* orthorhombic Ca2Pt3Si5 (No. 72): r²SCAN crystallographic density Dx 7.78 g/cm3, energy relative to the most stable decomposition products -33 meV atom⁻¹, energy of cohesion 5.34 eV per atom, DOS at EF 0.27 per eV per atom
* trigonal KPdCrF6 (No. 163): r²SCAN+U (remark: the magnetic order is undecided) net spin moment 0.11 μB per atom
* chalcopyrite MgSiAs2: diffusion Monte Carlo on cohesion (with LDA's fixed nodes, against r²SCAN) DMC correction to E_coh -0.01 eV per atom
* CrTh2VS6 (P21/c): r²SCAN crystallographic density Dx 6.12 g/cm3, energy relative to the most stable decomposition products 5 meV atom⁻¹, energy of cohesion 5.61 eV per atom
* hexagonal Ca2Mn2NiAs3 (No. 194), double counting: fixed, kelvin: 600: PBEsol+DMFT at 600 K with a fixed double counting magnetic-ion contribution to the states at the poorer edge of the DMFT gap (0 if there is no gap or a wide band sets it) 0.0 %
* tetragonal PrOs4B4 (No. 86): PBE atomic volume 13.0 Å³ per atom
* orthorhombic UIrGe (No. 62): PBE net spin moment 0.00 μB per atom
* CsNa2Au3Sb2 (R-3m): HSE06 net spin moment 0.00 μB per atom